Formula; Symmetry; Functional; Fermi-level density of states g(E_F) in the presence of SOC [per eV per atom]
Pd₂Bi₂Te; No. 36; r²SCAN; 0.39
SrAuCrTe3; P21/m; r2SCAN+rVV10; 0.07